First-principles data

At the HSE12s level, orthorhombic La$_{4}$Pt$_{2}$AuPb (Pmm2) shows a density of states within about 0.4 eV of the Fermi level of 0.657 states/eV per atom. At the HSE06 level, $\mathrm{Sn_{Ir}}$ in hexagonal Ca$_{5}$Ir$_{3}$O$_{12}$ (P$\bar{6}$2m) (1 in every 6 substituted) shows a density of states within about 0.4 eV of the Fermi level of 0.205 states/eV per atom. According to BEEF-vdW, $\mathrm{Mn_{Rh}}$ in fcc Rh (1 in every 27 substituted) has a density of states within about 0.4 eV of the Fermi level of 1.414 states/eV per atom, a spin polarisation near the Fermi level of 4.17 %, a net spin moment of the cell of 0.953 μB and a largest spin moment on one atom of 3.048 μB. According to BEEF-vdW, P substituting for Se (site 3 of 4) in Pt5Se8Te2 (P-3m1) (1 in 24) has a density of states within about 0.4 eV of the Fermi level of 0.303 states/eV per atom. According to r2SCAN, $\mathrm{Li_{Al}}$ in hexagonal Nb$_{4}$AlC$_{3}$ (P6$_{3}$/mmc) (25% Li-doped) has a density of states within about 0.4 eV of the Fermi level of 0.314 states/eV per atom. At the rMS-RPBEl level, W2Rh9Zn (P4/mmm) shows a density of states within about 0.4 eV of the Fermi level of 0.703 states/eV per atom. According to r2SCAN+D3(BJ), $\mathrm{Bi_{Mo}}$ (site 2 of 2) in orthorhombic TaMo$_{3}$Se$_{8}$ (Imm2) (1 in every 6 substituted) has a density of states within about 0.4 eV of the Fermi level of 0.448 states/eV per atom. At the AM05 level, VMoMn4 (F-43m) shows a density of states within about 0.4 eV of the Fermi level of 1.451 states/eV per atom.